Computed values

YPd3(110) on Ag2O3(010) by r2SCAN+rVV10 with HSE06 band edges (remark: this method failed a lab check: a barrier's change between two metals on one substrate) => φBn 0.22 eV, φBp 1.48 eV
FeSn on top of Si(110) by r2SCAN with HSE06 band edges (remark: this method failed its lab check) => φBn 0.41 eV, φBp 0.71 eV
YAu on top of ZnSe(001) by r2SCAN with HSE06 band edges (remark: this method failed its lab check) => φBn -0.21 eV, φBp 2.50 eV
interface between a-Sc0.5Ta0.5O1.71N0.19 and 4H-SiC by r2SCAN with hybrid band edges (remark: a learned potential made the glass) => VBO (barrier for holes from 4H-SiC into Sc0.5Ta0.5O1.71N0.19) 1.625 eV
K2UO4(001) covered by HoS(100) by r2SCAN+rVV10 => smallest cross-interface atomic separation 2.11 Å, interface dipole barrier 0.33 eV
Sc on top of InP(110) by r2SCAN with HSE06 band edges (remark: this method failed a lab check: a barrier's change between two contacts on one III–V crystal; this method failed a lab check: a barrier's change between two nitrides or other such compounds on Si or Ge) => φBn 0.14 eV, φBp 1.19 eV
lithium niobate-structured LiNbO3(11−20) with a Bi(0001) overlayer by r2SCAN+rVV10 (remark: this method failed a lab check: a work of adhesion's change between two substrates) => ideal work of separation (W_sep) 0.33 J/m^2, Wad (capped at 2γ_metal) 0.33 J/m^2, contact angle 87 °
1L-GaS supported on RuO2(110) by r2SCAN+rVV10 => unrelaxed work of adhesion 0.345 J/m^2, monolayer–substrate separation 2.425 Å, contact work function 5.482 eV, vacuum level with the sheet relative to that without it -0.079 eV